First-principles data

Task: estimate the r²SCAN ΔSCF result for an O atom (neighbours Ga at 1.83 Å (which has 4 O), In at 2.07 Å (6 O), In at 2.17 Å (4 O), In at 2.37 Å (6 O); 3.84 Å from the defect) at an O vacancy holding one H (charge -1; as H on metal; the missing O was bonded to 2 In and 2 Zn; nearest metals Zn at 1.7 Å, Zn at 2.0 Å, In at 2.3 Å, In at 2.4 Å and Ga at 3.5 Å) in a-InGaZnO (In:Ga:Zn = 5:1:3) (remark: not checked against measurements; a learned potential made the glass; it may ionize in a larger cell; metals trap two of the electrons, and in HSE06 such forms are almost never as stable as charge +1; without the cell's charged background, about 0.2 eV higher per unit of positive charge).
Answer: O 1s BE shift vs. mean O BE of the defect-free film 0.02 eV

Task: estimate the HSE06 ΔSCF result for an O atom (bonded to 2 Si at 1.61 to 1.68 Å with an angle of 148°; 3.4 Å from the defect's centre; 0.5 Å into the amorphous SiO2 from the interface) at a Si dangling bond (backed by two Si and one Ge) (charge -1; 0.6 Å into the Si0.75Ge0.25 from the interface) in a stack of nitrided SiO2 on Si0.75Ge0.25(110) strained to Si (remark: atoms' shifts narrowly missed their lab check; one small model of the interface).
Answer: O 1s core-level shift with respect to the mean binding energy in the interior of a-SiO₂ without the defect -1.25 eV

Task: estimate the r²SCAN ΔSCF on r²SCAN+rVV10 geometries result for an O atom (in C4H10AlO2; bonded to C and Al; one of 2 alike) of the adsorbed product of the step O-AlMe(OiPr)* + H2O2 → O-Al(OMe)(OiPr)* + H2O (earlier: AlMe2(OiPr) monomer binds at O-H and loses Me as CH4) on α-Al₂O₃ (0001) (hydroxylated, bridging OH: 15.3 nm⁻²) (adsorbed at an areal density of 0.73/nm²) (remark: not checked against measurements; the product may have lower forms).
Answer: O 1s XPS chemical shift vs. the O atom bonded to C and Al in gas-phase dimethylaluminium isopropoxide (DMAI) -1.77 eV, initial-state part of the O 1s shift (relative to O bonded to C and Al in gaseous AlMe2(OiPr)) -1.30 eV and final-state (screening) part of the O 1s shift (relative to O bonded to C and Al in gaseous AlMe2(OiPr)) -0.47 eV

Task: estimate the PBEsol ΔSCF on HSE06 geometries result for an O atom (bonded to 3 Ga at 1.88 to 1.98 Å; 2.3 Å from the defect's centre; 4.1 Å into the amorphous InGaZnO4 from the interface) at N on O's site with added H (charge +5; spin moment 1 μB; 3.7 Å into the amorphous InGaZnO4 from the interface) in a stack of amorphous InGaZnO₄ with an amorphous Al₂O₃ overlayer (remark: atoms' shifts narrowly missed their lab check; one small model of the interface; the mean of any spin-split line; includes a wider rearrangement of the stack; an unsure alignment; atoms move off their sites).
Answer: O 1s core-level shift with respect to the mean binding energy in the interior of a-InGaZnO₄ without the defect 1.62 eV

Q: What does LAK ΔSCF on r²SCAN geometries give for an O atom (neighbours Zn at 1.89 Å (which has 3 O), Zn at 1.98 Å (4 O), Zn at 2.13 Å (4 O), Zn at 2.15 Å (4 O); 1.61 Å from the defect) at an O vacancy (charge +2; the missing O was bonded to 4 Zn; nearest metals Zn at 1.9 Å, Zn at 1.9 Å, Zn at 2.1 Å, Zn at 2.3 Å and Zn at 3.4 Å) in amorphous ternary oxide containing indium and zinc in a mole ratio of 1 to 5 (remark: not checked against measurements; a learned potential made the glass; includes a lasting rearrangement of the glass; without the cell's charged background, about 0.2 eV higher per unit of positive charge)?
A: The O 1s BE shift vs. mean O BE of the defect-free film is 0.68 eV.

Q: What does HSE06 ΔSCF on r²SCAN geometries give for an O atom (neighbours Ga at 1.84 Å (which has 3 O), Ga at 1.90 Å (4 O), Zn at 1.96 Å (4 O); 2.84 Å from the defect) at an O vacancy holding one H (charge +1; as H on metal; the missing O was bonded to 1 Ga and 3 Zn; nearest metals Ga at 1.9 Å, Zn at 2.1 Å, Zn at 2.7 Å, Ga at 2.8 Å and Zn at 3.1 Å) in amorphous Ga-Zn oxide (Ga:Zn = 1:1) (remark: not checked against measurements; a learned potential made the glass; without the cell's charged background, about 0.2 eV higher per unit of positive charge)?
A: The O 1s BE shift vs. mean O BE of the defect-free film is 0.19 eV.

Task: estimate the r²SCAN ΔSCF on HSE06 geometries result for an O atom (bonded to 2 Al at 1.68 to 1.69 Å with an angle of 131°; 3.0 Å into the amorphous Al2O3 from the interface) in a stack of amorphous InGaZn₄O₇ with an amorphous Al₂O₃ overlayer (remark: atoms' shifts narrowly missed their lab check; one small model of the interface).
Answer: O 1s core-electron binding energy shift (ΔCEBE), with the a-Al₂O₃ interior average set to zero -1.30 eV

Task: estimate the r²SCAN ΔSCF result for an O atom (neighbours Ga at 1.82 Å (which has 4 O), In at 2.11 Å (6 O), In at 2.22 Å (6 O)) in a-InGaZnO (In:Ga:Zn = 3:2:1) (non-defective cell, melt-quench realization 7) (remark: not checked against measurements; a learned potential made the glass).
Answer: O 1s BE shift vs. mean O BE of the defect-free film 0.12 eV

Q: What does PBEsol ΔSCF on HSE06 geometries give for an O atom (bonded to 3 Si at 1.82 to 1.90 Å; 2.6 Å from the defect's centre; 0.4 Å into the 4H-SiC from the interface at the C face (000-1) of 4H-SiC) at a Si vacancy (charge +2; 1.4 Å into the 4H-SiC from the interface at the C face (000-1) of 4H-SiC) in a stack of SiO2 on the polar faces of 4H-SiC (remark: atoms' shifts narrowly missed their lab check; one small model of the interface; atoms move off their sites)?
A: The O 1s core-level shift relative to the same atom in the defect-free structure is 2.14 eV, the O 1s initial-state shift referenced to the same atom without the defect is 2.60 eV and the final-state relaxation contribution to the O 1s BE shift vs. the same atom with no defect is -0.46 eV.

Task: estimate the r²SCAN ΔSCF result for an O atom (neighbours Ga at 1.82 Å (which has 4 O), Ga at 2.05 Å (5 O), In at 2.19 Å (5 O); 2.48 Å from the defect) at an O vacancy with one H 3.3 Å away (charge -1; as H on metal; the missing O was bonded to 1 In and 2 Ga; the metals nearest to the vacant site are In at 1.5 Å, Ga at 1.7 Å, Ga at 2.7 Å, Ga at 3.5 Å and In at 3.7 Å) in amorphous ternary oxide containing indium and gallium in a mole ratio of 1 to 1 (remark: not checked against measurements; a learned potential made the glass; metals trap two of the electrons, and in HSE06 such forms are almost never as stable as charge +1; without the cell's charged background, about 0.2 eV higher per unit of positive charge).
Answer: O 1s BE shift vs. mean O BE of the defect-free film -0.59 eV

Task: estimate the HSE06 ΔSCF result for an O atom (bonded to 2 Al at 1.84 to 1.96 Å and 1 In at 2.21 Å; 2.0 Å from the defect's centre; 0.5 Å into the amorphous Al2O3 from the interface) at an O vacancy (charge 0; 0.1 Å into the amorphous Al2O3 from the interface) in a stack of amorphous Al2O3 on bixbyite In2O3(001) (remark: atoms' shifts narrowly missed their lab check; one small model of the interface; includes a wider rearrangement of the stack; includes this model's interface dipole).
Answer: core-level O 1s binding-energy shift (relative to the mean line inside the bixbyite In2O3 without the defect) 0.74 eV

Task: estimate the LAK ΔSCF on r²SCAN geometries result for an O atom (bonded to 3 Hf at 2.03 to 2.08 Å; 0.2 Å from the defect's centre; 4.2 Å into the monoclinic HfO2(010) from the electrode's outer plane) at an O vacancy (4.1 Å into the monoclinic HfO2(010) from the electrode's outer plane) in a stack of metal-insulator-metal stack of monoclinic (010) HfO₂ with (001) TiN electrodes and an additional oxygen dose of 7.5 × 10¹⁴ atoms/cm² (remark: atoms' shifts narrowly missed their lab check; one small model of the interface; includes a wider rearrangement of the stack; atoms move off their sites; the defect has rebonded away from its first site; a lower structure may be missing; the shift's zero is unsure by a few tenths of an eV).
Answer: O 1s binding energy minus its mean over atoms 3 to 5.5 Å from the metal in monoclinic HfO₂(010) without the defect 0.01 eV

Q: What does r²SCAN ΔSCF on r²SCAN+rVV10 geometries give for an O atom (in AlClHO; bonded to H and Al; accepting an H bond from O) of the adsorbed product of the step O-AlCl2* + H2O → O-AlCl(OH)* + HCl (earlier: AlCl3 monomer binds at O-H and loses Cl as HCl) on hydroxylated (0001) surface of hexagonal La₂O₃ with 10.0 OH groups per nm² (adsorbed at an areal density of 0.83/nm²) (remark: not checked against measurements; one of several forms of this termination; the surface is metastable, as it has a lower form; the product may have lower forms; a little less sure, as it converged slowly)?
A: The O 1s chemical shift referenced to the oxygen atom bonded to 2 H in the free H₂O molecule is -4.27 eV and the O 1s BE shift due to final-state effects, referenced to O with 2 bonded H neighbors in H₂O vapor is -2.33 eV.

Q: What does HSE06 ΔSCF give for an O atom (bonded to 2 Si at 1.64 to 1.66 Å with an angle of 154°; 2.2 Å from the defect's centre; 0.5 Å into the amorphous SiO2 from the interface) at a regular Si-Si bond with added F (charge -1; 0.3 Å into the amorphous SiO2 from the interface) in a stack of SiO₂/Si(001) stack (remark: atoms' shifts narrowly missed their lab check; one small model of the interface; the passivant doesn't stay bonded at the defect)?
A: The O 1s core-level shift with respect to the mean binding energy in the interior of a-SiO₂ without the defect is -1.50 eV.

Task: estimate the r²SCAN ΔSCF result for an Au atom occupying a Ga lattice site in β-Ga₂O₃ (space group C2/m) (charge -2, on the Ga site with 6 O at 1.94 to 2.07 Å, atom: O with 2 Ga at 1.79 Å, 2.0 Å from the defect) (remark: such values missed their lab check).
Answer: O 1s core-level shift relative to the same site in the perfect crystal -1.81 eV, ΔEB(O 1s) relative to the perfect-crystal O site average -1.69 eV, initial-state O 1s binding-energy shift with respect to the corresponding site in the pristine crystal -1.65 eV and screening contribution to the O 1s binding-energy shift with respect to the corresponding site in the pristine crystal -0.16 eV

Q: What does HSE06 ΔSCF on r²SCAN geometries give for a Ge atom occupying a Si lattice site paired with interstitial Cu in quartz (SiO₂) (space group P3₂21) (charge +1, atom: O with 1 Si at 1.66 Å, 1 Ge at 1.79 Å and 1 Cu at 1.92 Å, 1.8 Å from the defect) (remark: such values missed their lab check)?
A: The O 1s core-level shift relative to the perfect crystal is 1.53 eV.

Task: estimate the r²SCAN ΔSCF result for a Ba atom occupying a Hf lattice site paired with a S atom occupying an O lattice site in baddeleyite-type HfO₂ (charge +2, on the O site with 3 Hf at 2.04 to 2.14 Å, atom: O with 1 S at 1.65 Å, 2 Hf at 2.13 to 2.31 Å and 1 Ba at 2.57 Å, 1.6 Å from the defect) (remark: such values missed their lab check).
Answer: O 1s core-level shift relative to the same site in the perfect crystal 2.24 eV, ΔEB(O 1s) relative to the perfect-crystal O site average 1.99 eV, initial-state O 1s binding-energy shift with respect to the corresponding site in the pristine crystal 2.31 eV and screening contribution to the O 1s binding-energy shift with respect to the corresponding site in the pristine crystal -0.07 eV

Q: What does r²SCAN ΔSCF on r²SCAN+rVV10 geometries give for an O atom (bonded to Ru, and to Si of the surface; one of 2 alike) of intact adsorbed RuO4 on Si(110), with one H on each top Si atom (coverage 0.80 per nm²) (remark: not checked against measurements; at best metastable, as a reacted form is lower; a bond of the surface opens; less sure, as electrons probably drifted into a level that the hole pulls down)?
A: The O 1s core-level shift (CLS) from the line of O bound to Ru in gas-phase RuO₄ is -3.51 eV and the screening contribution to the O 1s binding energy shift with respect to O bound to Ru in gaseous RuO₄ is -1.58 eV.

Q: What does HSE06 ΔSCF give for an O atom (bonded to 1 Zr at 2.05 Å, 2 Hf at 2.08 to 2.20 Å and 1 La at 2.73 Å; bonded to the added La; 2.8 Å into the orthorhombic Hf0.5Zr0.5O2 from the interface) at an O vacancy with 2 La in place of Zr and Hf beside it (charge 0; 0.8 Å into the orthorhombic Hf0.5Zr0.5O2 from the interface) in a stack of o-Hf₀.₅Zr₀.₅O₂(100) on a-SiO₂ (remark: atoms' shifts narrowly missed their lab check; one small model of the interface; the alloy is an ordered stand-in)?
A: The O 1s core-level shift relative to the same atom in the defect-free structure is -0.51 eV.

Q: What does PBEsol ΔSCF on HSE06 geometries give for an O atom (bonded to 1 H at 0.97 Å, 1 Zn at 2.01 Å and 1 In at 2.10 Å; bonded to the added H; 6.7 Å into the amorphous InGaZnO4 from the interface) at interstitial H (charge +1; 6.8 Å into the amorphous InGaZnO4 from the interface) in a stack of amorphous InGaZnO₄ with an amorphous HfO₂ overlayer (remark: atoms' shifts narrowly missed their lab check; one small model of the interface)?
A: The O 1s core-level shift relative to the same atom in the defect-free structure is 1.65 eV, the O 1s initial-state shift referenced to the same atom without the defect is 0.95 eV and the final-state relaxation contribution to the O 1s BE shift vs. the same atom with no defect is 0.70 eV.

Q: What does r²SCAN ΔSCF on r²SCAN+rVV10 geometries give for an O atom (bonded to H and C; donating an H bond to O) of intact adsorbed hexafluoroacetylacetone (enol) on clean (101)-oriented anatase-type TiO₂ surface (adsorbed at an areal density of 0.86/nm²) (remark: not checked against measurements; at best metastable, as a reacted form is lower)?
A: The O 1s core-level shift (CLS) vs. O bonded to H and C in gas-phase Hhfac is -2.13 eV, the initial-state part of the O 1s shift (relative to O bonded to H and C in gaseous Hhfac) is -1.17 eV and the final-state (screening) part of the O 1s shift (relative to O bonded to H and C in gaseous Hhfac) is -0.96 eV.

Task: estimate the HSE06 ΔSCF on r²SCAN+rVV10 geometries result for an O atom (bonded to C, and to Zr of the surface) of intact adsorbed MeCHO on OH-terminated m-ZrO₂(-111) (4.5 bridging OH nm⁻²) (adsorbed at an areal density of 0.75/nm²) (remark: not checked against measurements; a bond of the surface opens).
Answer: core-level O 1s binding-energy shift (relative to O bonded to C in gaseous MeCHO) -3.04 eV

Q: What does HSE06 ΔSCF give for an O atom (bonded to 1 H at 1.00 Å and 3 In at 2.23 to 2.33 Å; bonded to the added H; 5.8 Å into the amorphous In3GaZn2O8 from the interface) at an O vacancy with added 2 H (charge +4; 6.8 Å into the amorphous In3GaZn2O8 from the interface) in a stack of amorphous Al2O3 on amorphous In3GaZn2O8 (remark: atoms' shifts narrowly missed their lab check; one small model of the interface; includes a wider rearrangement of the stack; an unsure alignment; the passivant doesn't stay bonded at the defect; the defect has rebonded away from its first site)?
A: The O 1s core-level shift relative to the same atom in the defect-free structure is 1.76 eV.

Task: estimate the PBEsol ΔSCF on HSE06 geometries result for an O atom (bonded to 3 Hf at 1.97 to 2.08 Å; 3.0 Å from the defect's centre; 0.6 Å into the amorphous HfO2 from the SiO2/HfO2 interface nearest the channel's upper face) at an O vacancy (charge +2; 1.6 Å into the amorphous HfO2 from the SiO2/HfO2 interface nearest the channel's upper face) in a stack of HfO₂/SiO₂ on a (001)-oriented silicon substrate (remark: atoms' shifts narrowly missed their lab check; one small model of the interface; includes a wider rearrangement of the stack; atoms move off their sites; the defect has rebonded away from its first site; a final state kept from drawing electrons into an empty level; without the defect, a final state kept from drawing electrons into an empty level; not converged with the cell's size).
Answer: O 1s core-level shift relative to the same atom in the defect-free structure -0.03 eV and O 1s initial-state shift referenced to the same atom without the defect -0.16 eV

Task: estimate the PBEsol ΔSCF on r²SCAN geometries result for W on Hf's site next to a vacancy of Zr in HfZrO4 (space group Pc) (polar orthorhombic phase, Hf and Zr in alternate (001) planes, charge 0, atom: O with 1 O at 1.49 Å and 1 Hf at 2.11 Å, 1.7 Å from the defect) (remark: such values missed their lab check).
Answer: O 1s core-level shift relative to the same site in the perfect crystal 1.35 eV and ΔEB(O 1s) relative to the perfect-crystal O site average 1.12 eV

Q: What does PBEsol ΔSCF on HSE06 geometries give for an O atom (bonded to 1 Si at 1.62 Å, 1 Ga at 2.16 Å and 1 In at 2.18 Å; bonded to the added Si; 2.5 Å into the amorphous InGa3Zn2O8 from the interface) at Si on Ga's site with added H (charge +2; 1.8 Å into the amorphous InGa3Zn2O8 from the interface) in a stack of amorphous InGa₃Zn₂O₈ with an amorphous HfO₂ overlayer (remark: atoms' shifts narrowly missed their lab check; one small model of the interface; includes a wider rearrangement of the stack)?
A: The O 1s core-level shift with respect to the mean binding energy in the interior of a-InGa₃Zn₂O₈ without the defect is 0.60 eV, the O 1s ΔBE (initial-state part, ref. mean BE inside a-InGa₃Zn₂O₈ without the defect) is 0.16 eV and the total minus initial-state O 1s BE shift, both measured from the mean line inside the amorphous InGa₃Zn₂O₈ with the defect absent is 0.44 eV.

Q: What does HSE06 ΔSCF on r²SCAN geometries give for an O atom (neighbours Zn at 1.88 Å (which has 4 O), Zn at 1.93 Å (4 O), Zn at 2.11 Å (4 O), In at 2.13 Å (3 O); 2.5 Å from the defect) at an O vacancy (charge 0; the missing O was bonded to 2 In and 2 Zn; nearest metals In at 1.9 Å, In at 1.9 Å, Zn at 2.2 Å, Zn at 2.3 Å and Ga at 3.4 Å) in amorphous InGaZnO₄ cooled from the melt at 3 K/ps (remark: not checked against measurements; a learned potential made the glass)?
A: The O 1s BE shift vs. mean O BE of the defect-free film is 0.09 eV.

Task: estimate the HSE06 ΔSCF on HSE06+D3(BJ) geometries result for an O atom (bonded to 3 Hf at 2.04 to 2.16 Å; 3.1 Å from the defect's centre; 6.1 Å into the amorphous HfO2 from the other interface) at an O vacancy (charge 0; 6.4 Å into the amorphous HfO2 from the interface) in a stack of amorphous HfO2 on monolayer WSe2 (remark: atoms' shifts narrowly missed their lab check; one small model of the interface).
Answer: O 1s core-level shift with respect to the mean binding energy in the interior of a-HfO₂ without the defect -0.07 eV

Task: estimate the LAK ΔSCF on r²SCAN geometries result for an O atom (neighbours Ga at 1.86 Å (which has 4 O), Ga at 1.93 Å (5 O), In at 2.24 Å (6 O); 2.55 Å from the defect) at interstitial H (charge -1; as H on metal; nearest metals Ga at 1.7 Å, Zn at 1.7 Å, Ga at 2.5 Å, In at 3.5 Å and In at 3.6 Å) in a-InGaZnO (In:Ga:Zn = 2:3:1) (remark: not checked against measurements; a learned potential made the glass; usually not the lowest form at this charge; includes a lasting rearrangement of the glass; without the cell's charged background, about 0.2 eV higher per unit of positive charge).
Answer: O 1s BE shift vs. mean O BE of the defect-free film -0.22 eV

Task: estimate the r²SCAN ΔSCF on HSE06 geometries result for an O atom (bonded to 3 Si at 1.74 to 1.77 Å; 4.5 Å from the defect's centre; 5.7 Å into the amorphous SiO2 from the interface) at an O vacancy (charge +2; 3.2 Å into the amorphous SiO2 from the interface) in a stack of amorphous InGaZnO₄ with an amorphous SiO₂ overlayer (remark: atoms' shifts narrowly missed their lab check; one small model of the interface; includes a wider rearrangement of the stack; atoms move off their sites; not converged with the cell's size).
Answer: O 1s core-level shift relative to the same atom in the defect-free structure 3.20 eV

Task: estimate the r²SCAN ΔSCF result for an O atom (neighbours In at 2.06 Å (which has 5 O), In at 2.09 Å (6 O), In at 2.15 Å (6 O)) in amorphous ternary oxide containing indium and zinc in a mole ratio of 2 to 1 (non-defective cell, melt-quench realization 7) (remark: not checked against measurements; a learned potential made the glass).
Answer: O 1s BE shift vs. mean O BE of the defect-free film -0.14 eV

Q: What does HSE06 ΔSCF on r²SCAN geometries give for Os on Mg's site in MgO (space group Fm-3m) (charge 0, atom: O with 5 Mg at 2.05 to 2.10 Å and 1 Os at 2.18 Å, 2.2 Å from the defect) (remark: such values missed their lab check)?
A: The O 1s core-level shift relative to the perfect crystal is 0.22 eV.